Computed values

Compound, Symmetry, Case, Method, Remark, Result
orthorhombic Pt2Pd2GeSn, Pmmm, "In_{Pd}, In doping level: 25%", DFT-PBEsol, -, mean density of states in a window of roughly ±0.4 eV centred on EF 0.364 states/eV per atom
GeSi2C2Sn, P3m1, -, DFT-PBEsol, -, compression modulus 118 GPa
rhombohedral Zr3WMo2N6, R3, -, DFT-PBEsol, -, mean density of states in a window of roughly ±0.4 eV centred on EF 0.261 states/eV per atom; arithmetic mean of the Voigt and Reuss shear moduli 157.5 GPa; Hill-averaged Young's modulus 403.9 GPa; C11 431.5 GPa; C12 255.6 GPa; C13 178.2 GPa
rhombohedral Cd2PI (11-20), R3m, 6.5 Å thick, HSE06@PBE, -, calculated band gap Eg 2.36 eV
monoclinic Bi2Sc2S3Te3, Cm, -, optB88-vdW, -, formation energy per atom -1.03 eV per atom
tetragonal HfNbO4, P-4m2, -, r²SCAN+rVV10, doubtful, mean density of states in a window of roughly ±0.4 eV centred on EF 0.516 states/eV per atom
orthorhombic K5NaMnCl8, Immm, -, DFT-HSE06, doubtful: it includes the strain energy of another functional's geometry, ΔE_mix vs. Fm-3m Na6MnCl8 and Fm-3m K6MnCl8 11.34 meV/atom
Si3H, P-3m1, -, rev-vdW-DF2, -, calculated lowest direct band-gap energy E_dir 1.349 eV
trigonal LiIn2 (0001), P-3m1, 21.7 Å thick, DFT-PBE, -, mean density of states in a window of roughly ±0.2 eV centred on EF 0.410 states/eV per atom
orthorhombic Ge2N2O (010), Cmc2_1, 11.7 Å thick, HSE06@PBE, -, calculated lowest direct band-gap energy E_dir 2.883 eV
tetragonal GaAlSb2, P-4m2, "Zn_{Ga}, substitution level 1/8", DFT-PBE, -, substitution energy 0.38 eV
orthorhombic TaIrSi, Pnma, "Pt_{Ir}, substitution level 1/8", MS2, -, mean density of states in a window of roughly ±0.4 eV centred on EF 0.319 states/eV per atom
LaLuF6, P2/m, "In substituting for La, 1 in 4", DFT-PBE, doubtful: it includes the strain energy of another functional's geometry, substitution energy 6.77 eV
trigonal MgCd, P3m1, "Vac_{Cd}× (site 1 of 3), cell size N_atoms = 24", PW91, -, mean density of states in a window of roughly ±0.4 eV centred on EF 0.402 states/eV per atom
tetragonal Ti2Ag (001), I4/mmm, 11.9 Å thick, PET-MAD-S 1.6 (machine-learned potential), -, γ_surf 3.10 J/m²
rhombohedral Sn5SeTe4 (11-20), R-3m, 8.8 Å thick, DFT-PBEsol, -, γ_surf 0.33 J/m²
tetragonal Co2NiSi6 (100), I4/mmm, 3.8 Å thick, DFT-PBEsol, -, average nearest-neighbor distance 2.274 angstrom; distance between the top and bottom atomic planes of the slab 2.058 angstrom; min. internuclear distance 2.253 angstrom
cubic TiPtSi, F-43m, -, DFT-PBEsol, doubtful, εs 23.1
trigonal InGaAsP (11-20), P3m1, 8.3 Å thick, r²SCAN+D4, -, valence band maximum below the vacuum level 5.51 eV
cubic Si7Ge, P-43m, "P_{Ge}, substitution level 1/4", DFT-r2SCAN, -, calculated max. energy gap near EF 0.514 eV; calculated E_LUMO − E_HOMO 0.000 eV
rhombohedral AgTaO3, R-3c, "Mo_{Ta}, substitution level 1/8", r²SCANh, -, calculated max. energy gap near EF 1.641 eV; calculated E_LUMO − E_HOMO 0.000 eV
CsCl-type ScRh (110), -, 6.8 Å thick, rVV10, -, γ_surf 1.81 J/m²
trigonal TiSiC2, P3m1, "N_{C} (site 2 of 8), substitution level 1/24", PET-OMat-S (machine-learned potential), -, substitution energy -1.45 eV
tetragonal LiSbTe2, P-42_1m, -, DFT-PBEsol, without LO-TO splitting, highest-frequency Γ mode without LO–TO splitting 306 cm⁻¹